Compound  Symmetry  System  Functional  Remark  Result  measured
BaP2  P2_1/c  -  r2SCAN+rVV10  -  electron effective mass m* 0.54 mₑ  -
RbReO3S  P21/c  -  DFT-r2SCAN  -  electron occupation of the 4p subshell per rubidium atom 6.0; Rb 4p-band center vs. VBM (occupied states) -8.87 eV; electron occupation of the 5d subshell per rhenium atom 4.3; Re 5d-band center vs. VBM (occupied states) -4.66 eV; electron occupation of the 2p subshell per oxygen atom 4.7; O 2p-band center vs. VBM (occupied states) -2.99 eV  -
Li3Ta12O31  Pm  -  DFT-r2SCAN  -  electronic density of states N(E_F) with SO coupling 0.009 per eV per atom; cohesive energy per atom with spin-orbit coupling (SOC) 6.95 eV per atom  -
Pb2ZrF8  Pnma  -  r2SCAN shifted to the HSE06 gap+SOC  -  refractive index n (λ → ∞) 1.78; electronic contribution to the dielectric constant 3.17; real refractive index (589 nm) 1.81; birefringence Δn at long wavelengths 0.019; birefringence Δn at 589 nm 0.021; reciprocal dispersive power 42  -
KLiCoO3  Cmcm  -  r2SCAN+U  -  maximum sphere-projected spin moment 2.09 μ_B  -
Sc2Au4Zn5  Fmmm  -  DFT-r2SCAN  -  intensity reflection coefficient at 450 nm 51 %; intensity reflection coefficient at 550 nm 56 %; intensity reflection coefficient at 633 nm 60 %; intensity reflection coefficient at 650 nm 60 %  -
Ca2IrGa3  R-3m  193Ir nuclear gamma resonance (NGR) spectrum  DFT-r2SCAN  -  iridium isomer shift referenced to metallic iridium -0.25 mm/s  -
Mg2AgAu4In  R-3m  -  DFT-r2SCAN  metallic, and in good metals electrons carry most of the heat  B/G 6.10; P-wave velocity V_P 3.22 km/s; transverse acoustic velocity 1.18 km/s; mean acoustic wave velocity 1.34 km/s; θ_Debye 152 K; lower limit of lattice thermal conductivity 0.45 W/(m·K)  -
SrPd2InSn  P2_1/m  -  DFT-r2SCAN  -  ħω_p 4.69 eV; Fermi-surface rms average of v_F 5.99 ×10⁵ m/s; ρ_0λ product 14.5 ×10⁻¹⁶ Ω m²; lowest plasma frequency ω_p 4.05 eV; plasma frequency along the direction where it is highest 5.09 eV; resistivity–mean free path product along the best axis 11.9 ×10⁻¹⁶ Ω m²  -
KBrF6  R-3m  -  DFT-r2SCAN  -  enthalpy of formation -1.56 eV per atom  -
K3PuO4  Cmmm  -  r2SCAN+U  -  d_NN(Pu–O) 1.96 Å; d_NN(K–O) 2.66 Å  -
LaRuRhB2  F222  -  DFT-r2SCAN  -  electron occupation of the 4d subshell per rhodium atom 8.1; DOS-weighted average of E − E_F over occupied Rh 4d states -3.40 eV; electron occupation of the 2p subshell per boron atom 2.3; DOS-weighted average of E − E_F over occupied B 2p states -3.54 eV  -
Rb2LiAs  Cmcm  -  DFT-HSE06  -  calculated minimum direct band gap 1.37 eV; calculated band gap including spin-orbit coupling 1.28 eV  -
Ca3CrN4  Pmn2_1  -  DFT-r2SCAN  -  enthalpy of formation -1.07 eV per atom  -
Ba2SrU3N8  R3m  -  r2SCAN shifted to the HSE06 gap  -  calculated E_onset − E_g 0.24 eV; optical absorption edge at 10 μm⁻¹ (direct transitions only) 3.08 eV; absorption coefficient at 589 nm from direct transitions 0.00 per μm; theoretical maximum power conversion efficiency of a 0.5 μm thick solar cell from direct absorption 9.8 %  -
orthorhombic YbF3  -  -  DFT-r2SCAN  -  calculated density 8.08 g/cm^3  density 8.17 g/cm³
Ba(IO3)2·H2O  C2/c  -  DFT-r2SCAN  -  electron DOS mass m_de 2.1 mₑ; CB effective density of states at room temperature 7.6e+19 per cm³; CB1–CB2 separation 0.28 eV; m_h* 5.5 mₑ; density-of-states mass m_d* for holes 9.5 mₑ; valence band effective density of states N_v at room temperature 7.4e+20 per cm³  -
CH4FrN3  Pnma  -  DFT-HSE06  -  calculated minimum direct band gap 5.05 eV; calculated band gap including spin-orbit coupling 5.03 eV; calculated min. direct gap (incl. SOC) 5.05 eV  -
CoFeSbO6  P-31c  -  r2SCAN+U  -  valence band effective density of states N_v at room temperature 1.7e+20 per cm³; energy separation to the next valence band of the same spin 0.00 eV; ΔE to VB top of opposite spin 0.22 eV  -
LaZnAsSe  R-3m  -  r2SCAN+rVV10  -  in-plane (ab) hole effective mass 1.5 mₑ; effective hole mass along the crystallographic c axis 0.47 mₑ  -
C6H14CuN2O5  C2/c  -  DFT-HSE06  -  calculated minimum direct band gap 4.27 eV  -
Cu3NbTe2S2  Cmm2  -  DFT-r2SCAN  -  energy separation ΔE to the next valence band 0.00 eV  -
perovskite LaTiO3  Pnma  -  r2SCAN+U  -  energy separation to the next valence band of the same spin 0.05 eV  -
RuPd7Pt4  P-3m1  -  DFT-r2SCAN  -  net magnetic moment μ 0.18 μB per atom  -
ScCoSn  P4/nmm  -  DFT-r2SCAN  -  V_zz at the Sc nucleus -0.22 ×10²¹ V/m²; EFG asymmetry parameter η at the Sc site 0.33; size of the Sc NMR quadrupolar coupling C_Q 1.15 MHz; highest pure quadrupole resonance frequency of scandium 0.244 MHz; V_zz at the Co nucleus 1.98 ×10²¹ V/m²; EFG asymmetry parameter η at the Co site 0.88  -
Li2CdCl4  Imma  -  DFT-HSE06  -  calculated E_gap 5.14 eV  -
La8RhPt2  C2/m  -  DFT-r2SCAN  -  d_NN(La–Rh) 2.79 Å; d_NN(La–Pt) 3.00 Å  -
Pd9Ga2Sn  P4/mmm  -  DFT-r2SCAN  -  average QTAIM charge of Pd -0.25 e; average QTAIM charge of Ga 0.69 e; average QTAIM charge of Sn 0.89 e  -
Ag2Mo2O7  C2/m  -  r2SCAN shifted to the HSE06 gap  -  n(589 nm) at 14° from the a axis 2.11; real part of the refractive index for E ∥ b at 589 nm 2.31; n at 589 nm along the indicatrix axis 25° from the crystallographic c axis 2.39  -
TmAlGe  Cmcm  -  DFT-r2SCAN  -  C11 180 GPa; C12 64.0 GPa; C13 35.3 GPa; C22 156 GPa; C23 42.9 GPa; C33 214 GPa  -
BaPdS2  Cmcm  -  GW (G₀W₀@r2SCAN)  -  spectral weight of the quasiparticle peak at the VBM 0.72; renormalisation factor Z at the conduction-band minimum 0.74  -
InGaBr3  P2_1/c  -  r2SCAN+rVV10  -  d_NN(Ga–Br) 2.38 Å; nearest-neighbour spacing d(Ga–Ga) 2.38 Å; d_NN(In–Br) 3.20 Å  -